First-principles data

Randomly placed S atoms on Si sites in NiSi in Pnma (3.1 per 100 lattice sites, or 6% of the Si sites) was studied in PBEsol, where its typical distance from S to the nearest S equals 4.59 Å, its typical distance from S to the nearest Si equals 2.73 Å, its typical distance from S to the nearest Ni equals 2.20 Å, its typical distance from Si to the nearest Si equals 2.64 Å, its typical distance from Si to the nearest Ni equals 2.27 Å and its typical distance from Ni to the nearest Ni equals 2.64 Å.